Calculated properties

1. CaTi2SnO6 (space group Amm2): r²SCAN+rVV10 average volume per atom 12.6 A^3/atom
2. Gd2Si2O7 (space group No. 14): r²SCAN (remark: the magnetic order is undecided) maximum local moment m_max 6.88 Bohr magnetons, saturation magnetization 0.00 T, E(lowest non-FM order) − E(FM) -1 meV per magnetic atom
3. AlHg2AgSe4 (space group No. 121): r²SCAN ε_∞ (r2SCAN) 8.96
4. ordered Sc0.5Ga0.5N (space group No. 26): Boltzmann equation in the hybrid HSE06 coherence fraction κ_C/κ_L at room temperature (HSE06, BTE) 0.00 %, ratio of maximum to minimum directional lattice thermal conductivity at room temperature from the Boltzmann transport equation with HSE06 1.36, HSE06-BTE phonon thermal conductivity at room temperature, minimised over all directions 37.00 W/(m·K), mean relative phonon linewidth at room temperature (BTE, HSE06) 0.70 %, average lattice thermal conductivity at room temperature (HSE06) 45.8 W/(m·K)
5. Sb3Se2 (space group No. 166), (10-14)-oriented surface: r²SCAN+rVV10 workfunction 4.76 eV
6. NbTlB2O6 (space group No. 33): r²SCAN ρ 5.03 g cm⁻³, E_hull (compound itself excluded from the hull) -4 meV atom⁻¹, atomisation energy per atom 6.27 eV/atom
7. marcasite-type NiAs2: r²SCAN r2SCAN resistivity of a square wire of width 8 nm at room temperature, including any spin-orbit correction 27.7 uOhm cm, Drude momentum relaxation time of electrons at room temperature in r2SCAN, with any spin-orbit coupling correction included 18.0 fs, phonon-limited resistivity at 77 K from the Ziman formula (r2SCAN, including any spin-orbit correction) 2.12 uOhm cm, r2SCAN plasma energy including any spin-orbit correction 4.12 eV, r2SCAN phonon-limited temperature coefficient of resistivity α at room temperature with any correction for spin-orbit coupling 0.375 % per K, ρ_max/ρ_min over directions (r2SCAN, SOC-corrected where applicable) 1.28
8. NaKSO4 (space group No. 156): r²SCAN+rVV10 rigidity modulus 24 GPa, Young's modulus 62 GPa